DFT results

antiparallel bilayer of CdBr2 on InSe midway between AbbA BaC and AbbA CbA stacking, site letters run upward, cations lowercase and anions uppercase, layers constrained to equal in-plane lattice constants by optB86b-vdW (remark: not checked against measurements; sensitive to the choice of valence shells) -> relative energy ΔE referenced to AbbA BaC stacking 14.74 meV per unit cell, interlayer spacing d (between the facing atomic planes) 3.234 Å
S adsorbed on free-standing single-layer 2H-MoS$_2$ by rev-vdW-DF2 (remark: not checked against measurements) -> binding energy of the free neutral atom to the sheet (positive if bound) 2.12 eV
reaction AlCpI2* → AlCpI* + I* on Al/Ir-terminated IrAl(110) by RPBE//rev-vdW-DF2 (remark: this method puts whole depositions too far uphill) -> ΔE$_{rxn}$ (species adsorbed separately) -0.51 eV
the gas-phase dissociative ionization e⁻ + SeF → Se + F⁺ + 2 e⁻ by PBE0-D3(BJ)//ωB97X-D3(BJ) (remark: not checked against measurements) -> thermochemical threshold at 0 K 20.82 eV
gaseous RhMeF, name: fluoro(methyl)rhodium by ωB97M-V without VV10//ωB97X-D3(BJ) -> dipole moment 4.02 D
dissociation of adsorbed WO$_2$Br$_2$ into adsorbed WO$_2$Br and Br on W(110) by harmonic transition-state theory on optB88-vdW//rev-vdW-DF2 (remark: the same calculation in rev-vdW-DF2 missed its lab check on barriers) -> common logarithm of the rate constant of the back reaction in s⁻¹ per site, at 300 °C and unit coverages 7.9, log10 of the reaction probability per gas-surface collision at 300 °C 0.0
amorphous InGaZnO_x (In/Ga/Zn molar ratio 10/1/1), In atom (bonded to 5 O; 3.08 Å from the defect) at an O vacancy (charge +2; the missing O was bonded to 3 In; nearest metals In at 1.7 Å, In at 2.3 Å, In at 2.4 Å, In at 3.1 Å and In at 3.3 Å) by HSE06 on r2SCAN geometries (remark: such values missed their lab check, which had only other elements; a learned potential made the glass; includes a lasting rearrangement of the glass) -> quadrupole coupling constant C_Q of ¹¹⁵In 294 MHz
bismuth iridate pyrochlore, at the r2SCAN equilibrium geometry by HSE06 + Boltzmann transport with a constant mean free path (remark: the same calculation in r2SCAN missed its lab check) -> ordinary Hall coefficient for ω$_{cτ}$ ≪ 1 at 295 K (R$_H$ < 0 for electrons) 4.07 ×10⁻¹⁰ m³/C
ferroelectric orthorhombic hafnium oxide, P-for-Hf substitution (P$_\text{Hf}$) by r2SCAN with HSE06 band edges (remark: this method missed its lab check on levels) -> ZPL of the conduction-band-to-defect transition (initial charge state 0) 3.18 eV, reorganisation energy λ for electron capture by a centre of charge 0 1.48 eV, mean phonon energy E$_{ph}$ for capture of an electron by the 0 charge state 80 meV, Huang–Rhys factor (lower bound) for electron capture in the 0 charge state 18.5, classical CC-diagram barrier to nonradiative electron trapping by a defect of charge 0 0.48 eV, emission bandwidth at 300 K for electron capture by a center of charge 0 0.85 eV
dissociation of adsorbed CH$_2$CHO into adsorbed CH$_2$CO and H on Ir(111) by harmonic transition-state theory on rev-vdW-DF2 (remark: this method missed its lab check on barriers) -> log10 of the forward rate coefficient in s⁻¹ at 200 °C 12.0, log10 of the forward rate coefficient in s⁻¹ at 300 °C 12.1, log10 of the forward rate coefficient in s⁻¹ at 400 °C 12.2, common logarithm of the rate constant of the back reaction in s⁻¹ per site, at 300 °C and unit coverages 8.2
Si$_2$N$_2$O (amorphous), reaction Si-N + HF → Si-F + H-N of one molecule with one Si-N bond, at one Si–N bond (1.73 Å) chosen for its low-lying transition state, where the attacked Si has 3 O and 1 N neighbors and the leaving N has 3 Si, at 116° and 123° to the bond by rev-vdW-DF2 on r2SCAN+rVV10 geometries (remark: not checked against measurements; a learned potential made the glass) -> pre-reactive complex energy relative to the separated reactants (free molecule and empty glass) -0.18 eV
wurtzite Al$_{0.75}$Sc$_{0.25}$N with hafnium substituted on 12.5% of cation sites and a compensating cation-vacancy concentration of 4.17% of cation sites, zero pressure, one Al$_{28}$Sc$_{12}$Hf$_6$N$_{48}$ SQS, single-domain state by r2SCAN+rVV10 (remark: not checked against measurements) -> piezoelectric constant e$_{33}$ 3.09 C/m2, piezoelectric constant e$_{31}$ -0.66 C/m2, piezoelectric constant e$_{15}$ -0.16 C/m2, e$_{31}$,f -2.67 C/m2
decomposition of surface-bound CHCN to surface-bound CH and CN on aluminum-terminated RuAl(100) by r2SCAN+rVV10//rev-vdW-DF2 (remark: the same calculation in rev-vdW-DF2 missed its lab check) -> intrinsic activation energy of the surface step, from the adsorbed reactant 1.92 eV
reaction Ge(GeH$_3$)$_2$(SiH$_3$)-H + F⁻ (Ge-H cleavage, aqueous, SiGe cluster model), 3 more waters included explicitly, 1 mol dm⁻³ etchant, proceeds directly with no adduct by ωB97M-V/SMD//B3LYP-D4 (remark: this method missed its lab check; ωB97M-V's barriers for Ge and SiGe are far above those from measured etch rates) -> electronic part (gas phase) of the Gibbs activation barrier at 25 °C 65.3 kJ mol⁻¹, implicit solvation term in ΔG‡ (25 °C) 57.3 kJ mol⁻¹, ΔZPE term of the free-energy barrier ΔG‡ at 25 °C -3.0 kJ mol⁻¹, thermal contribution to the activation enthalpy (excluding zero-point energy) at 25 °C -0.9 kJ mol⁻¹, entropic contribution (−TΔS‡) to the Gibbs free energy of activation at 25 °C 57.8 kJ mol⁻¹
bare Mo(110), etch step CH3Cl(g) → CH3 (on 3 Mo) + Cl (on 3 Mo) (CH3Cl breaking its C-Cl bond), 1.12 nm² cell by rev-vdW-DF2//r2SCAN+rVV10 (remark: not checked against measurements) -> product energy with respect to the separated reactants -3.26 eV
α-cristobalite SiO$_2$(101) surface with 4.9 single silanol groups per nm², Hf atom (bonded to 4 Br, and to 2 O of the surface) of intact adsorbed HfBr4, adsorbed at an areal density of 0.61/nm² by r2SCAN on r2SCAN+rVV10 geometries -> Q$_{Bader}$ of Hf (ground state) 2.33 e, Bader atomic charge q(Hf) in the core-hole final state, hole charge counted 2.25 e, Bader electrons gained by the adsorbate upon core-hole creation (overestimates the charge transfer) 0.17
gas-phase dissociative ionization e⁻ + WF5(NHMe) → WF4(NHMe)⁺ + F + 2 e⁻ by B2GP-PLYP-D3(BJ)//ωB97X-D3(BJ) (remark: not checked against measurements) -> thermochemical threshold at 0 K 12.58 eV
CoI$_2$(ads) → CoI(ads) + I(ads) on CoSi(100) with mixed Co/Si termination by harmonic transition-state theory on RPBE//rev-vdW-DF2 -> log10 of the forward rate coefficient in s⁻¹ at 200 °C 6.7, log10 of the forward rate coefficient in s⁻¹ at 300 °C 7.7, log10 of the forward rate coefficient in s⁻¹ at 400 °C 8.4, common logarithm of the rate constant of the back reaction in s⁻¹ per site, at 300 °C and unit coverages 10.7
silicon (Si), Co-B pair (Co$_\text{i}$–B$_\text{Si}$), charge 0, spin 1, about C3v symmetry, nucleus: Si with 4 Si at 2.35 to 2.37 Å, 4.63 Å from the atom with the most spin, mean of 3 alike by PBEsol on HSE06 geometries (remark: the isotropic part lacks core polarization) -> isotropic hyperfine interaction with the ²⁹Si nucleus -4.72 MHz, anisotropic ²⁹Si hyperfine constant b (A∥ = a + 2b) -1.09 MHz
amorphous InGaZnO_x (In/Ga/Zn molar ratio 3/1/1), O atom (neighbours Ga at 1.89 Å (which has 4 O), Zn at 1.97 Å (3 O), Zn at 2.09 Å (5 O), In at 2.16 Å (5 O); 2.58 Å from the defect) at an O vacancy (charge +2; the missing O was bonded to 2 In and 2 Zn; nearest metals In at 2.2 Å, In at 2.3 Å, Zn at 2.4 Å, Zn at 2.8 Å and Zn at 3.0 Å) by HSE06 ΔSCF on r2SCAN geometries (remark: not checked against measurements; a learned potential made the glass; without the cell's charged background, about 0.2 eV higher per unit of positive charge) -> E$_B$(O 1s) − ⟨E$_B$(O 1s, defect-free film)⟩ 1.07 eV
hydrolysis of the Si–N bond in the silicon nitride cluster model Si(OH)$_2$F-NHSiH$_3$ by water in aqueous solution, in neat water with 3 additional explicit waters, associative route by DLPNO-CCSD(T)/CBS//B3LYP-D4 plus ωB97M-V/SMD solvation (remark: this method missed its lab check; in ωB97M-V/SMD it lies below a neighboring minimum, so is no barrier from that side) -> G(TS2) − G(separated reactants) for H transfer at 25 °C 53.6 kJ mol⁻¹
Ga$_2$O$_3$(010) (β phase, bare surface), reaction Ga* + TiCl4(g) → [1 Ti in Ga's place, with 1 Cl adsorbed]* + GaCl3(g) at a top Ga atom (originally bonded to 3 O), lateral cell area of 1.37 nm² by r2SCAN+rVV10 (remark: not checked against measurements; the surface is metastable, as it has a lower form) -> conversion energy ΔE$_{conv}$ -2.03 eV
isolated neutral Mn–Pb atom pair, collision: head-on, energy: CM frame, electronic state: lowest found by scalar-relativistic r2SCAN (remark: not checked against measurements) -> distance of closest approach r$_0$ at E = 300 eV 0.896 Å, distance of closest approach r$_0$ at E = 1000 eV 0.659 Å, distance of closest approach r$_0$ at E = 3000 eV 0.4775 Å
hydroxyl-terminated wurtzite ZnO(0001) with bridging OH at a surface density of 5.6 nm⁻², Si atom (in C3H9Si; bonded to 3 C, and to O of the surface) of the adsorbed product of the step O-H* + SiMe3(NMe2) → O-SiMe3* + HNMe2, adsorbed at an areal density of 0.92/nm² by r2SCAN on r2SCAN+rVV10 geometries (remark: the slab has an unscreened polarization field; the product may have lower forms) -> Q$_{Bader}$ of Si (ground state) 2.91 e, Bader atomic charge q(Si) in the core-hole final state, hole charge counted 2.27 e, Bader electrons gained by the adsorbate upon core-hole creation (overestimates the charge transfer) 0.28